Q: What does GFN1-xTB (tight binding) give for orthorhombic Cd1 Pb3 Se1 Te3 (Pmmm, No. 47) (-3.6% [010] uniaxial strain) (remark: without LO-TO splitting)?
A: The highest-frequency Γ mode without LO–TO splitting is 161 cm-1.